Ag2TeS [C2, monoclinic] / DFT-r2SCAN / colour parameter L* 78 / CIE 1976 a* coordinate -5 / CIELAB b* 13 / CIE 1976 a,b chroma 14
V12CuAl3 [Pmmm, orthorhombic] / DFT-r2SCAN / V/N 14 A^3/atom
C14H20CaO2 [Fdd2, orthorhombic] / r2SCAN+rVV10 / Bader volume averaged over Ca sites 12.9 Å^3 / Bader volume averaged over H sites 6.7 Å^3 / Bader volume averaged over C sites 10.8 Å^3 / Bader volume averaged over O sites 13.0 Å^3
Sr2Ir3AgGa4 [P-4m2, tetragonal] / DFT-r2SCAN / number of electrons in occupied 5d states per Ir atom 8.3 / normalized first moment of the occupied Ir 5d projected density of states about E_F -2.44 eV / number of electrons in occupied 4d states per Ag atom 9.7 / normalized first moment of the occupied Ag 4d projected density of states about E_F -5.68 eV / number of electrons in occupied 4s states per Ga atom 1.3 / normalized first moment of the occupied Ga 4s projected density of states about E_F -6.86 eV
Bi4TaO8Cl [P4/mmm, tetragonal] / DFT-r2SCAN / effective mass of electrons 0.33 mₑ
Li4CaYb2As2P2 [Immm, orthorhombic] / DFT-r2SCAN / plasma energy 0.97 eV / rms band velocity at the Fermi level 1.10 ×10⁵ m/s / ρλ 101 ×10⁻¹⁶ Ω m² / lowest Drude plasma frequency 0.17 eV / maximum Drude plasma frequency 1.54 eV / resistivity × MFP along the best axis 53.2 ×10⁻¹⁶ Ω m²
MgPt4Al3 [Pmma, orthorhombic] / DFT-r2SCAN / DOS at E_F 0.25 per eV per atom
BaAg2CuF6 [P21/c, monoclinic] / DFT-r2SCAN / effective mass of holes in the b direction 3.0 mₑ / hole mass 6° off the a-axis 13 mₑ / hole effective mass at 6 degrees from the direction perpendicular to the ab plane 26 mₑ
SrAu3Sb [Cmcm, orthorhombic] / r2SCAN+rVV10 / Sr-4d N(E_F) per eV per Sr atom 0.36 / Au-5d N(E_F) per eV per Au atom 0.11 / Sb-5s N(E_F) per eV per Sb atom 0.037 / Sb-5p N(E_F) per eV per Sb atom 0.62
Sr3Cu9Ga2 [Immm] / DFT-r2SCAN / bare intraband plasma frequency ħω_p 4.33 eV / lowest principal unscreened plasma frequency 2.44 eV / first (lowest) plasmon energy 10.96 eV / Q_LSP (−ε′/ε″) at 633 nm 0.82 / solar absorptivity of the opaque material 34 % / T_vis of a 10 nm film 40 %
Ti2NbGa3 [Cmmm, orthorhombic] / DFT-r2SCAN / elastic tensor component C44 119 GPa / elastic tensor component C55 117 GPa / elastic tensor component C66 94.5 GPa
Y6NiZn5 [Cmmm, orthorhombic] / DFT-r2SCAN / real part of the dielectric function at 633 nm 2.6 / ε_2 at 633 nm 15
NaCuNpCl6 [P-31c, trigonal] / r2SCAN+U+rVV10 / mean net atomic charge of Na from Bader analysis 0.89 e / mean net atomic charge of Cu from Bader analysis 0.70 e / mean net atomic charge of Np from Bader analysis 2.33 e / mean net atomic charge of Cl from Bader analysis -0.65 e
RbTl2TiI6 [P1, triclinic] / r2SCAN+U+rVV10 / Curie temperature 1.1 K / molecular-field ordering temperature 1.4 K / paramagnetic Curie–Weiss temperature 1.4 K / bandwidth of spin-wave excitations 1.2 meV
TiTaGaC [P-6m2] / DFT-r2SCAN / imaginary part of the dielectric constant due to interband transitions at 3 eV 16 / imaginary part of the dielectric constant due to interband transitions at 5 eV 15
Y7Sn3C2 [I4/mmm, tetragonal] / DFT-r2SCAN / nearest-neighbour Y–C distance 2.42 angstrom / nearest-neighbour Y–Sn distance 3.16 angstrom